Simulation summary

Q: What does LDA give for Rh3Sn (P63/mmc)?
A: The density of states within about 0.2 eV of the Fermi level is 0.848 states/eV per atom.

Q: What does PBEsol give for HfZr2MoN4 (#10)?
A: The formation energy is -1.53 eV/atom.

Task: estimate the r²SCAN result for Ba6Se3TeS2 (#12) (under biaxial strain of -3% in the (001) plane, other dimensions fixed).
Answer: static dielectric constant 12.2

Task: estimate the HSE06 result for CuZr2Sb3 (#115) (remark: without LO-TO splitting).
Answer: highest zone-center phonon frequency 210 cm-1

In the lab, unstrained SrO (Fm-3m) shows an electronic permittivity of 3.31 (square of refractive index) and a refractive index of 1.87 (average index).
Q: What does PBEsol give for rock-salt SrO (Fm-3m) (+2.4% biaxial strain in the (110) plane)?
A: The lowest optical phonon at the zone centre (negative if imaginary) is 152.2 cm⁻¹, the mean electronic relative permittivity is 3.877 and the long-wavelength refractive index (mean over directions) is 1.969.

Task: estimate the PET-OMat-S (machine-learned potential) result for ScInW2O8 (#164).
Answer: shear modulus (Hill average) 16.14 GPa, Young's modulus (Hill average) 41.45 GPa, elastic constant C11 85.19 GPa, elastic constant C12 39.94 GPa, elastic constant C13 15.07 GPa and elastic constant C33 29.41 GPa

Task: estimate the PBEsol result for BaMg2Bi2 (#139) (remark: without LO-TO splitting).
Answer: highest zone-center phonon frequency 238 cm-1

Q: What does HSE06 give for Sr2Ca4TeSe5 (#12)?
A: The volume is 28.8 Å³/atom.

Task: estimate the HISS+SOC result for La2PdSi (#38).
Answer: volume 26.6 Å³/atom

Task: estimate the r²SCAN result for Cu2Al2STe3 (#5).
Answer: mean electron effective mass 0.22 m_e

Q: What does PET-OMat-S (machine-learned potential) give for Sc2NiAg (#123)?
A: The formation energy is -0.40 eV/atom.

Task: estimate the HSE06 result for Al4GeHfO10 (Amm2) (at 10 GPa).
Answer: volume 10.0 Å³/atom

Task: estimate the vdW-DF2 result for Ca2SF2 (#164) (+1.5% [0001]/[1-100] shear strain) (remark: without LO-TO splitting).
Answer: highest zone-center phonon frequency 319 cm-1

Q: What does MACE-MPA-0+D3(BJ) (machine-learned potential) give for Al4CS4 (#36)?
A: The formation energy is -0.81 eV/atom.

Task: estimate the r²SCAN result for Ga4PSb3 (Cm) (-0.8% biaxial strain in the (001) plane).
Answer: lowest optical phonon at the zone centre (negative if imaginary) 42.18 cm⁻¹

Task: estimate the vdW-DF3-opt2 result for Sc3Hf2ZrP6 (#12).
Answer: density of states within about 0.4 eV of the Fermi level 0.354 states/eV per atom